Computed values

compound  space group  case  theory  remark  result
tetragonal Ag1 Ta8  No. 139  (100) surface, 9.6 Å thick  PET-OMAD-S (machine-learned potential)  -  E_surf 3.04 J m-2
alpha-quartz GeO2  P3121  (10-11) surface, 13.8 Å film  r²SCAN+D3(BJ)  -  ionization energy 7.87 eV
LaGaSe2  Pm  -  HSEsol  -  calculated largest energy gap near the Fermi level 0.750 eV; calculated energy gap between occupied and unoccupied states 0.750 eV
PtNiCu3  Imm2  -  MACE-MPA-0 (machine-learned potential)  -  Voigt–Reuss–Hill shear modulus 59.11 GPa; Young's modulus E in the Hill approximation 158.1 GPa; Hill-averaged Poisson ratio 0.338; speed of sound (longitudinal, polycrystalline) 4.534 km/s; polycrystalline shear wave velocity 2.244 km/s; Debye temperature ΘD from the average sound velocity 322.5 K
tetragonal Cu1 In4 Mn3  No. 139  -  PBEsol  not the ground state  E_f 0.21 eV/atom
NiAs-type SnCu  No. 194  arsenic-for-copper substitution, substituted fraction x = 1/16  r2SCAN  -  DOS near EF (about ±0.4 eV) 0.342 states/eV per atom
Sc3As2Te  P63/mmc  Cl substituting for Te, 1 in 8  r2SCAN  -  DOS near EF (about ±0.4 eV) 0.320 states/eV per atom
monoclinic Cs4 Pd1 Pt1 Te4  No. 12  -  PBEsol  -  E_f -0.82 eV/atom
trigonal Si15 Sn1  No. 156  neutral silicon self-interstitial, simulation box of 64 atoms  r²SCAN+SOC  doubtful: a label or description may not fit the structure that was computed  DOS near EF (about ±0.4 eV) 0.084 states/eV per atom
TiSi2C3  Imm2  (010) surface, 9.6 Å film  PBEsol  -  conduction band minimum below the vacuum level 5.36 eV
orthorhombic Cd1 Hg3 S4  No. 31  -  evGW@r²SCAN  -  calculated largest energy gap near the Fermi level 0.394 eV; calculated energy gap between occupied and unoccupied states 0.394 eV
orthorhombic Ge1 Pt2 Y1  No. 62  silicon-for-germanium substitution, substituted fraction x = 1/8  HSE06  -  substitutional energy -0.54 eV
Ba5Sr4  I4/mmm  -  r2SCAN  -  atomic volume 60.8 Å³/atom
monoclinic K2 Mg1 S1 Se3 Zr1  No. 6  -  r2SCAN  -  theoretical density 3.773 g/cm^3; mean nearest-neighbor separation 2.812 angstrom; a-axis lattice constant 6.907 angstrom; length of lattice vector b 3.945 angstrom; unit-cell parameter c 7.826 angstrom; lattice angle β of the conventional cell 107.2 degrees
TaMo4  I4/mmm  -  BEEF-vdW  -  DOS near EF (about ±0.4 eV) 0.507 states/eV per atom
trigonal Ni1 Pd2 Sb6  No. 162  (10-10) surface, 22.9 Å thick  r2SCAN  -  mean nearest-neighbor separation 2.607 angstrom; film thickness (nucleus to nucleus) 20.91 angstrom; separation of the closest pair of atoms 2.574 angstrom